First-principles data

Crystal & Space group & Method & Result \\
\hline
K3Gd3O5NH & C2/m & HSE06 hybrid DFT & theoretical minimum direct band gap 4.16 eV; theoretical E$_g$ (with SOC) 4.09 eV \\
Tl2VF4 & I4/mmm & r2SCAN+U & elongation of the Wulff polyhedron 1; Wulff shape flatness 2.8; surface area fraction of the dominant form on the equilibrium crystal shape 57 %; area-weighted mean surface energy from the Wulff construction 0.27 J m-2; ΔE$_f$ (5 nm particle) -2.350 eV atom⁻¹; degree of sphericity of the equilibrium crystal habit 0.76 \\